otherwise H-covered Si(110), band of the bend of SiH bonded to three Si (4 modes per cell) at the reacting site after the step SiH3CH3(g) → SiH2CH3* + H* (at two bonded surface atoms (bare Si and bare Si)), 1.3 nm² cell | PBEsol (remark: not checked against measurements; the product may have lower forms) | infrared intensity (per cell, field normal to the surface): 2.4 km/mol
bare Ru(0001) surface, band of the bend of CH bonded to two C and Co (the 5th highest in wavenumber of 6 such; 2 modes per cell) at the reacting site after the step CoCp(CO)2 → Co(C5H5)(CO)* + CO*, computational cell 1.0 nm² in area | PBEsol (remark: not checked against measurements; the product may have lower forms) | infrared intensity (per cell, field normal to the surface): 0.2 km/mol
(0001) surface of β-Si3N4 bearing 6.0 NH2 and 6.0 NH per square nanometer, band of the wag of CH2 bonded to C and Ru (the higher in wavenumber of 2 such; one mode per cell) at the reacting site after the step Ru(dmbd)(CO)3 → Ru(dmbd)(CO)2* + CO (dmbd = 2,3-dimethylbutadiene), computational cell 1.5 nm² in area | rev-vdW-DF2 (remark: not checked against measurements; the product may have lower forms) | infrared intensity (per cell, field normal to the surface): 0.1 km/mol
bare Ta(110) surface, band of the C-H stretch of CH bonded to two C and Ru (5 modes per cell) at the reacting site after the step RuCp2 → Ru(C5H5)* + C5H5*, computational cell 1.2 nm² in area | rev-vdW-DF2 (remark: not checked against measurements; the product may have lower forms) | infrared intensity (per cell, field normal to the surface): 1.8 km/mol
α-cristobalite SiO2(101) with 4.9 single silanols per nm², band of the bend of CH bonded to two C and Hf (the 6th highest in wavenumber of 6 such; 6 modes per cell) at the reacting site after the step O-H* + HfCp2Me2 → O-Hf(C5H5)2Me* + CH4, 1.6 nm² cell | r2SCAN+rVV10 (remark: not checked against measurements; the product may have lower forms) | infrared intensity (per cell, field normal to the surface): 55 km/mol
hydrogen-terminated germanium (100)-(2×1) with one hydrogen atom at each end of every dimer, band of the N-C stretch of CH3 bonded to N (mixed with the N-C stretch of CH2 bonded to C and N; C-C stretch of CH3 bonded to C; the higher in wavenumber of 2 such; 2 modes per cell) at the reacting site after the step Ge-H* + Hf(NEtMe)4 → Ge-Hf(NEtMe)3* + HNEtMe, computational cell 1.3 nm² in area | rev-vdW-DF2 (remark: not checked against measurements; the product may have lower forms) | infrared intensity (per cell, field normal to the surface): 8.3 km/mol
hydroxylated monoclinic HfO2(-111) with terminal and bridging OH densities of 2.3 and 2.3 nm⁻² respectively, band of the Hf-O stretch of OH bonded to two Hf (mixed with the bend of OH bonded to two Hf; antisymmetric Hf-O stretch of O bonded to four Hf; the higher in wavenumber of 2 such; one mode per cell) at the reacting site after the step O-HfCl3* + H2O → O-HfCl2(OH)* + HCl (earlier: HfCl4 binds at O-H and loses Cl as HCl), computational cell 1.3 nm² in area | rev-vdW-DF2 (remark: not checked against measurements; the product may have lower forms) | infrared intensity (per cell, field normal to the surface): 3.3 km/mol
uncovered InP(110), band of the antisymmetric C-H stretch of CH3 bonded to Si (6 modes per cell) at the reacting site after the step SiMe3(NMe2) → SiMe3* + NMe2*, computational cell 1.5 nm² in area | r2SCAN+rVV10 (remark: not checked against measurements; the product may have lower forms) | infrared intensity (per cell, field normal to the surface): 13 km/mol